{"formula": "tBuCOOH adsorbed on amorphous SiO2 with 4.1 Si-CH3 per nm²", "case": "intact molecule, surface coverage 0.69 nm^-2", "xc": "RPBE-D3//r2SCAN+rVV10", "remark": "not checked against measurements; one small patch, and a learned potential made the glass; at best metastable, as a reacted form is lower in r2SCAN+rVV10", "electronic adsorption energy ΔE_ads, exothermic negative [eV]": -0.55}